Q: What does r2SCAN give for RuLiGe (space group P-3m1)?
A: The magnetization M is 0.0 μ_B/atom.